Simulation summary

transition-state theory on rev-vdW-DF2//r2SCAN+rVV10 run on SiOCH model surface of methylated a-SiO₂ (2.8 Si-CH₃/nm², 1.4 OH/nm²), reaction [CHO2]* + Ru(EtCp)2 → EtCp* + [CHO2]Ru(EtCp) (Ru(EtCp)2 = bis(ethylcyclopentadienyl)ruthenium) at a full inhibitor layer of HCOOH (bound by HCOOH + OH* → CHO2* + H2O; 1.4 per nm²), 1.45 nm² surface unit cell, gas-phase pressure of 10 Pa (remark: not checked against measurements; from a constrained structure, not a true saddle; one patch of a glass that a learned potential made; the slab may have a lower form; with estimated vibrations) finished: log10 of the site-normalised net rate (s⁻¹) at 150 °C, parallel reactions not considered = -33.3, log10 of the site-normalised net rate (s⁻¹) at 250 °C, parallel reactions not considered = -27.2, log10 of the site-normalised net rate (s⁻¹) at 350 °C, parallel reactions not considered = -23.0